First-principles data

* a-In-Ga-O (cation ratio In:Ga = 1:1), In atom (bonded to 5 O; 2.95 Å from the defect) at an O vacancy holding two H (charge +2; as one H on metal and a hydroxyl; the missing O was bonded to 2 In and 1 Ga; nearest metals Ga at 1.8 Å, In at 2.3 Å, In at 2.9 Å, In at 3.7 Å and Ga at 3.7 Å): DFT (r2SCAN) (remark: such values missed their lab check, which had only other elements; a learned potential made the glass) C_Q(¹¹⁵In) 383 MHz, asymmetry parameter η of the electric field gradient tensor 0.38
* reaction HCOOH* → HCOO* + H* on Ru(0001) precovered with 1.3 COD per nm², 1.59 nm² cell, cod: 1,5-cyclooctadiene: RPBE//rev-vdW-DF2 energy barrier for the surface reaction from the adsorbed initial state 0.24 eV, reverse activation energy relative to the separately adsorbed products 1.24 eV
* the reactant complex of the gas-phase protolysis Sc(acac)3 + CH3OH → Sc(CH3O)(acac)2 + Hacac, singlet; Hacac: acetylacetone (enol), acac: acetylacetonate: ωB97X-D3(BJ) H-O bond distance (bond that forms during the reaction) 1.92 angstrom, Mayer bond order of the H–O bond formed in the reaction 0.04
* the reaction CNH2* → NH2* + C* on Al-terminated D023-ZrAl3(110): harmonic transition-state theory on RPBE//rev-vdW-DF2 base-10 logarithm of the forward reaction rate constant in s⁻¹ at 200 °C 4.3, base-10 logarithm of the forward reaction rate constant in s⁻¹ at 300 °C 5.8, base-10 logarithm of the forward reaction rate constant in s⁻¹ at 400 °C 6.9, 300 °C reverse rate constant per site at unit coverages, log10(k/s⁻¹) -2.5
* B- and P-doped silica glass with B:P:Si = 3:2:14 (simulated as Si28B6P4O75), reaction B-O + CH3OH → B-OCH3 + H-O of one molecule with one B-O bond, at one 1.35 Å bond picked as typical, with the attacked B bonded to 3 O, and the leaving O to 1 B and 1 Si at an angle of 149° to the bond: PBE0-D3(BJ) on r²SCAN+rVV10 geometries (remark: the glass is a bond-switching model; the attacked bond doesn't fully break) computed transition-state band gap at Γ 7.78 eV, computed product-state energy gap of the cell at the Gamma point 7.30 eV
* MoO(OH)Br2* → MoOBr2* + OH* on Si-terminated Mo5Si3(110): RPBE//rev-vdW-DF2 energy barrier for the surface reaction from the adsorbed initial state 0.22 eV
* cobalt (Co) [Fm-3m, #225], Br–vacancy complex, ferromagnetic, Br next to 12 Co: RPBE ħω_min of the three Br normal modes (frozen host) 11 meV, ħω_2 of Br in the frozen host (ω1 ≤ ω2 ≤ ω3) 11 meV, highest Br vibrational frequency ħω in the rigid-lattice approximation 11 meV
* In-Ga-Zn oxide (amorphous, 1:1:4 metal atomic ratio), Ga atom (bonded to 4 O; 2.56 Å from the defect) at interstitial H (charge +1; as a hydroxyl; nearest metals Zn at 2.3 Å, Ga at 2.6 Å, Ga at 2.7 Å, In at 2.9 Å and Zn at 2.9 Å): LAK on r²SCAN geometries (remark: such values missed their lab check; a learned potential made the glass) quadrupole interaction constant C_Q of the ⁷¹Ga nucleus -8.0 MHz
* bare Mo(110), band of the antisymmetric C-H stretch of CH3 bonded to C (6 modes per cell) at the reacting site after the step SiH3(NiPr2) → SiH3* + NiPr2*, 1.1 nm² cell: rev-vdW-DF2 (remark: not checked against measurements; the product may have lower forms) infrared intensity I⊥ (per cell, field perpendicular to the surface plane) 15 km/mol
* diamond-cubic germanium [Fd-3m, #227], C_Ge–Bi_Ge, at the measured lattice, charge -1, atom: C with 3 Ge at 1.98 to 2.00 Å, part of the defect: r²SCAN ΔSCF (remark: such values missed their lab check; one k-point can split like atoms by about 0.3 eV) C 1s BE shift due to initial-state effects, relative to the C-on-Ge defect at q = 0 -1.36 eV
* amorphous SrTiO3, reaction Sr-O + H2 → Sr-H + H-O of one molecule with one Sr-O bond, lowest found in a search over such bonds: PBE0-D3(BJ) on r²SCAN+rVV10 geometries (remark: barely checked against measurements; a learned potential made the glass; probably about 0.2 eV too low, to judge by coupled cluster on molecules; the search is unsure in glasses with a metal; reducing the cations instead may be far more favourable; the attacked bond doesn't fully break) transition-state energy relative to the gas-phase molecule and pristine glass 0.14 eV
* silicon carbide (SiC) [P63mc, #186], Sn_Si at the C-core 90° Shockley partial in the basal plane, 4H polytype, Burgers vector 1/3⟨1-100⟩, line along ⟨11-20⟩, glide plane (0001), core structure: glide set, with the single-period reconstruction, one defect per 12.3 Å of line: DFT (r2SCAN) (remark: this method missed its lab check in Si; the clean core has a lower form, which was corrected for) Eb to the dislocation (Eb > 0 attractive), EF − E_VBM = 0.51 eV 0.91 eV, Eb to the dislocation (Eb > 0 attractive), EF − E_VBM = 2.07 eV 1.48 eV
* β-phase Si3N4 (0001) surface with areal densities of 6.0 NH2/nm² and 6.0 NH/nm², band of the bend of NH bonded to two Si (mixed with the antisymmetric Si-N stretch of NH bonded to two Si; the higher in wavenumber of 2 such; 2 modes per cell) at the reacting site after the step Mo(CO)6 → Mo(CO)5* + CO, 1.5 nm² cell: r²SCAN+rVV10 (remark: such values missed their lab check in r2SCAN+rVV10; the product may have lower forms) harmonic wave number of the lowest-energy mode in the band 1161 1/cm, highest harmonic normal-mode frequency within the band 1191 1/cm
* RuAl [Pm-3m], randomly placed Ge atoms on Al sites, 6.1 per 100 lattice sites, or 12% of the Al sites: DFT-PBEsol crystallographic density Dx 8.40 g/cc, volume change relative to the perfect crystal with the same number of lattice sites (uncertainty at least 0.5 percentage points) 0.2 %
* N dangling bond (backed by two Si) with added F near the interface of Si3N4 on the polar faces of GaN, 1.8 Å into the amorphous Si3N4 from interface 2, the N face, (000-1), of GaN against Si3N4: DFT (r2SCAN) (remark: one site in one model; one charge is only metastable; the glass itself may hold the carrier; a lower structure may be missing; the passivant doesn't stay bonded at the defect; the defect moves or rebonds away from this site; the carrier is trapped on other atoms nearby; the same calculation in HSE06 missed its lab check) Et − Ev (+1/-1), GaN 0.13 eV
* a-In-Ga-O (cation ratio In:Ga = 1:5), H on metal at an O vacancy holding one H (charge -1; with two electrons trapped on metals): DFT (r2SCAN) (remark: such values missed their lab check, which had only other elements; a learned potential made the glass; some sites may ionize in a larger cell; some sites aren't minima in HSE06; some sites include a lasting rearrangement of the glass; most sites are probably less stable than at charge +1) average absolute value of C_Q(²H) across 29 sites 0.075 MHz, smallest absolute ²H quadrupole coupling constant C_Q among 29 sites 0.036 MHz, magnitude of the ²H NQCC C_Q, highest of 29 sites 0.112 MHz, SD (1σ) of abs(C_Q) for ²H over 29 sites 0.018 MHz, average absolute quadrupolar coupling constant C_Q of H-2, 6 sites bonded to 1 Ga 0.077 MHz, average absolute quadrupolar coupling constant C_Q of H-2, 13 sites bonded to 2 Ga 0.082 MHz
* monoclinic zirconia, Se_O defect, on the O site with 4 Zr neighbours at a mean 2.21 Å, net spin 0 μB at charge +6 and 1 μB at charge +5, in a metastable form at charge +6: hybrid DFT (HSE06) (remark: it has rearranged away from the named sites; one charge is never the lowest (negative U); an unsure charge correction) total mass-weighted distortion ΔQ (+6/+5) 8.98 amu^½ Å, largest atom displacement on changing charge state, +6/+5 0.74 angstrom
* corundum (alumina), Ir_Al defect, charge +3, spin 3/2, about C3 symmetry, nucleus: O with 3 Al at 1.92 to 2.15 Å and 1 Ir at 1.94 Å, 1.94 Å from the atom with the most spin, mean of 3 alike: r²SCAN on HSE06 geometries (remark: in a test radical the isotropic part was over 25% off the all-electron value) a_iso(¹⁷O) -4.51 MHz, A_dip(¹⁷O) (A∥ = A_iso + 2A_dip) -3.75 MHz
* SnSSe/PtSe2 van der Waals bilayer in AbC BcA stacking, upper SnSSe layer with Se facing PtSe2, S facing vacuum and Sn in between, sites lettered from the bottom, anions in capitals, strained to a common lattice: HSE06-D3(BJ) on r²SCAN+rVV10 geometries (remark: not checked against measurements; sensitive to the layer spacing, which this method didn't relax) bilayer energy minus that of the AbC AbC stacking sequence -3.79 meV per unit cell
* uncoated NiAl(110) substrate, ordered monolayer of the phosphonic acid C6H2F5O3P (R-PO(OH)2 → RPO3H* + ½ H2, R = pentafluorophenyl), 3.46 molecules per nm², 2 per cell: rev-vdW-DF2 (remark: this kind of calculation missed its lab check; such tilts were far too large) average tail tilt angle from the surface normal 30 degrees
* Al [Fm-3m], Ru-O pair (Ru on Al's site and interstitial O), 108-site supercell, 4.35 Å apart, sharing 1 host neighbour, O beside 4 Al: PBEsol on rescaled r²SCAN geometries (remark: not checked against measurements; may not be converged with the k-mesh) E_bind (> 0 attractive, < 0 repulsive) -0.008 eV
* IGZO (InGaZnO4) [P2/m, #10], W_In–Ga_Zn, with its cations ordered, on the In site with 6 O neighbours at a mean 2.19 Å, net spin 1 μB at charge +3 and 2 μB at charge +2: DD-r²SCAN (remark: the pair isn't bound at some charges) total mass-weighted distortion ΔQ (+3/+2) 2.01 amu^½ Å, largest atom displacement on changing charge state, +3/+2 0.15 angstrom
* free film of α-PbO2-type (Pbcn) GeO2, with water at a chemical potential of -1.0 eV from a free molecule's energy at 0 K, from bulk and surface energies alone: one-shot HSE06 on r²SCAN+rVV10 orbitals and geometries (remark: the same calculation in r2SCAN+rVV10 missed its lab check; rough under about 2 nm) thickness below which it is more stable than the rutile (P42/mnm) phase (at that phase's density) 0.61 nm
* niobium nitride (NbN) [P-6m2, #187], Ge solute, rich limits set by the pure elements or spontaneous vacancies, ignoring other compounds: DFT (r2SCAN) (remark: this method missed its lab check) equilibrium activation energy Q for diffusion via Nb vacancies in the Nb-rich limit, measured from its lowest-energy site 6.76 eV, equilibrium activation energy for diffusion by the Nb vacancy mechanism, relative to its most stable site (N-rich limit) 3.09 eV